Calculated properties

Formula & Case & Method & Remark & Result \\
\hline
a shorted capacitor of tetragonal (P4mm) PbTiO3 (001) between NbO2-ended SrNbO3(001) electrodes & 17 cation planes thick, ending in PbO, cubic perovskite SrNbO3 strained to fit the film, started as one domain, polarity named as it started, planes counted from the interface that the polarization points away from & r2SCAN+rVV10 & not checked against measurements; the film split into two opposed domains, so its polarization and field are only means; the relaxation didn't fully converge & avg. cation Bader charge, cation plane no. 1 1.41 e; avg. cation Bader charge, cation plane no. 2 2.24 e; avg. cation Bader charge, cation plane no. 3 1.42 e; avg. cation Bader charge, cation plane no. 4 2.26 e; avg. cation Bader charge, cation plane no. 5 1.42 e; avg. cation Bader charge, cation plane no. 6 2.26 e \\
ferroelectric o-phase (Pca21) Hf0.5Zr0.5O2 (001) layer between two grounded Ti-terminated TiN (111) contacts & 8 cation planes thick, ordered alloy, rock-salt TiN strained to fit the film, single domain, polarization counted from cubic fluorite, with Al in place of all the outermost cations and 1/2 O removed for each outermost cation at its top interface, polarized away from the top interface, planes counted from the interface that the polarization points away from & r2SCAN+rVV10 & not checked against measurements; the film became distorted at an interface & avg. cation Bader charge, cation plane no. 1 1.97 e; avg. cation Bader charge, cation plane no. 2 2.66 e; avg. cation Bader charge, cation plane no. 3 2.67 e; avg. cation Bader charge, cation plane no. 4 2.67 e; avg. cation Bader charge, cation plane no. 5 2.67 e; avg. cation Bader charge, cation plane no. 6 2.64 e \\
(0001)-oriented wurtzite Al0.67Sc0.33N between shorted (111)-oriented platinum electrodes & 8 cation planes thick, ordered alloy with zigzag chains of the rarer cation, fcc Pt strained to fit the film, abrupt single-domain model, with Ga in place of all the outermost cations at its top interface, polarized away from the top interface, planes counted from the interface that the polarization points away from & r2SCAN+rVV10 & not checked against measurements & avg. cation Bader charge, cation plane no. 1 1.60 e; avg. cation Bader charge, cation plane no. 2 2.24 e; avg. cation Bader charge, cation plane no. 3 2.24 e; avg. cation Bader charge, cation plane no. 4 2.24 e; avg. cation Bader charge, cation plane no. 5 2.24 e; avg. cation Bader charge, cation plane no. 6 2.24 e \\
ferroelectric o-phase (Pca21) Hf0.5Zr0.5O2 (001) layer between two grounded O-terminated IrO2 (100) contacts & 8 cation planes thick, ordered alloy, rutile IrO2 strained to fit the film, abrupt single-domain model, polarization counted from cubic fluorite, with 1/2 N added for each outermost cation at its top interface, polarized toward the top interface, planes counted from the interface that the polarization points away from & r2SCAN+rVV10 & not checked against measurements & avg. cation Bader charge, cation plane no. 1 2.66 e; avg. cation Bader charge, cation plane no. 2 2.67 e; avg. cation Bader charge, cation plane no. 3 2.67 e; avg. cation Bader charge, cation plane no. 4 2.67 e; avg. cation Bader charge, cation plane no. 5 2.67 e; avg. cation Bader charge, cation plane no. 6 2.67 e \\
a shorted capacitor of monoclinic (P21/c) ZrO2 (001) between Rh(110) electrodes & 8 cation planes thick, clamped to the polar phase's lattice, twofold axis a along the polar phase's long axis, fcc Rh strained to fit the film, abrupt single-domain model, planes counted from an interface, mean of both sides & r2SCAN+rVV10 & not checked against measurements & avg. cation Bader charge, cation plane no. 1 2.52 e; avg. cation Bader charge, cation plane no. 2 2.67 e; avg. cation Bader charge, cation plane no. 3 2.67 e; avg. cation Bader charge, cation plane no. 4 2.67 e \\
wurtzite AlN(0001) film sandwiched between O-terminated IrO2(101) electrodes under short-circuit conditions & 8 cation planes thick, rutile IrO2 strained to fit the film, single domain, polarized from bottom to top, with one N vacancy in the outermost layer at the bottom interface, one per 50 Å², neutral cell, planes counted from the interface that the polarization points away from & r2SCAN+rVV10 & not checked against measurements; an electrode reconstructed & avg. cation Bader charge, cation plane no. 1 2.42 e; avg. cation Bader charge, cation plane no. 2 2.40 e; avg. cation Bader charge, cation plane no. 3 2.40 e; avg. cation Bader charge, cation plane no. 4 2.40 e; avg. cation Bader charge, cation plane no. 5 2.40 e; avg. cation Bader charge, cation plane no. 6 2.40 e \\
WZ AlN(0001) between (0001)-oriented ruthenium plates with no voltage across them & 8 cation planes thick, hcp Ru strained to fit the film, abrupt single-domain model, with 2/3 N added for each outermost cation at its top interface, polarized away from the top interface, planes counted from the interface that the polarization points away from & r2SCAN+rVV10 & not checked against measurements & avg. cation Bader charge, cation plane no. 1 2.39 e; avg. cation Bader charge, cation plane no. 2 2.39 e; avg. cation Bader charge, cation plane no. 3 2.40 e; avg. cation Bader charge, cation plane no. 4 2.40 e; avg. cation Bader charge, cation plane no. 5 2.40 e; avg. cation Bader charge, cation plane no. 6 2.40 e \\
zero-bias MIM junction of FE ZrO2(111) (Pca2_1) with Ru(0001) on both sides & 6 cation planes thick, hcp Ru strained to fit the film, abrupt single-domain model, polarization counted from cubic fluorite, with 1/2 H added for each outermost cation at its top interface, polarized toward the top interface, planes counted from the interface that the polarization points away from & r2SCAN+rVV10 & not checked against measurements & avg. cation Bader charge, cation plane no. 1 2.58 e; avg. cation Bader charge, cation plane no. 2 2.68 e; avg. cation Bader charge, cation plane no. 3 2.68 e; avg. cation Bader charge, cation plane no. 4 2.68 e; avg. cation Bader charge, cation plane no. 5 2.68 e; avg. cation Bader charge, cation plane no. 6 2.56 e \\
tetragonal PbZr0.5Ti0.5O3(001) thin film (space group P4mm) with platinum (001) top and bottom electrodes shorted together & 16 cation planes thick, ending in (Zr,Ti)O2 below and PbO above, ordered alloy, fcc Pt strained to fit the film, abrupt single-domain model, polarized away from the top interface, planes counted from the interface that the polarization points away from & r2SCAN+rVV10 & not checked against measurements & avg. cation Bader charge, cation plane no. 1 1.39 e; avg. cation Bader charge, cation plane no. 2 2.45 e; avg. cation Bader charge, cation plane no. 3 1.40 e; avg. cation Bader charge, cation plane no. 4 2.46 e; avg. cation Bader charge, cation plane no. 5 1.40 e; avg. cation Bader charge, cation plane no. 6 2.46 e \\